Calculated properties

Within LDA on r2SCAN+rVV10 geometries, the 180° domain wall on the (100) plane in tetragonal Pb$_{0.667}$Sr$_{0.333}$TiO$_3$ (one random 180-site configuration) (remark: not checked against measurements; its three steps pass no Sr; may not be converged with the cell's length) is found to have an average Peierls-type barrier for one-step motion of a flat domain wall of 35 mJ/m².